Compound & Case & Theory & Remark & Result \\
\hline
MoO$_2$Cl$_2$* dissociation to MoOCl$_2$* + O* on B/Mo(110) with 23.2 B atoms/nm² & supercell area of 1.12 nm² & optB88-vdW//rev-vdW-DF2 & the same calculation in rev-vdW-DF2 missed its lab check on clean surfaces' barriers & intrinsic activation energy of the surface step, from the adsorbed reactant 0.45 eV; transition-state energy referenced to the vapour-phase reactant -1.46 eV; E$_{TS}$(covered) − E$_{TS}$(clean), both relative to the gas phase 3.26 eV \\
dissociation step EtC5H5(ad) → EtC5H4(ad) + H(ad) on the Ru(0001) facet & EtCpH: 1-ethylcyclopentadiene & rev-vdW-DF2 & this method missed its lab check & intrinsic activation energy of the surface step, from the adsorbed reactant 0.26 eV; transition-state energy referenced to the vapour-phase reactant -2.20 eV \\